{"compound": "SrRhNiGa2", "space_group": "I-4m2", "method": "PET-OMat-S (machine-learned potential)", "formation energy [eV/atom]": -0.52}